DFT results

α-cristobalite SiO2(101) with 4.9 Si-CH3 per nm², etch step (*O)3Si(CH3) + H2O(g) → (*O)3Si(OH) + CH4(g) (H2O replacing CH3), 1.63 nm² slab model / r²SCAN+rVV10 / highest occupied energy level of the slab relative to vacuum after the reaction step and removal of any gaseous product: -7.38 eV / lowest unoccupied energy level of the slab relative to vacuum after the reaction step and removal of any gaseous product: -0.74 eV / change in perpendicular dipole moment per cell from the starting surface to the end of the step (positive towards the vacuum, any evolved gas removed): -0.06 e Å
adsorbed PH3 on hydroxylated alpha-Al2O3(0001), 15.3 bridging OH/nm², non-dissociative adsorption, θ = 0.73 nm⁻² / r²SCAN+rVV10 / energy cost of deforming the surface to its adsorbed geometry: 0.02 eV / deformation energy of the adsorbate: 0.01 eV / interaction energy between the distorted adsorbate and distorted surface: -0.35 eV / dispersion component of the adsorption energy from the nonlocal correlation functional: -0.14 eV / adsorption ΔZPE: 0.05 eV / highest harmonic vibrational frequency of the adsorbate: 2431 cm^-1